Compound & System & Functional & Computed bandgap energy [eV] \\
\hline
NaSbBr4 & sheet & r2SCAN meta-GGA & 2.24 \\